Computed values

At the r2SCAN's bands with HSE06's correction to the gap (without spin-orbit coupling) level, chalcopyrite CdSiAs<sub>2</sub> in I-42d (temperature: 300, doping: 18) shows a calculated signed gap of the bands employed (below zero for overlapping bands) of 1.43 eV.